| formula | case | functional | remark | effective vibrational quantum ħΩ at charge +2 along the generalized coordinate Q between charge states +2 and +1 [meV] | effective vibrational quantum ħΩ at charge +1 along the generalized coordinate Q between charge states +2 and +1 [meV] |
|---|---|---|---|---|---|
| zinc(II) oxide | Te incorporated on the O sublattice, total magnetic moment 0 μB for q = +2 and 1 μB for q = +1 | r2SCAN meta-GGA | one vibration describes it poorly; one charge would lose its carrier to a band; such values missed their lab check | 30 | 27 |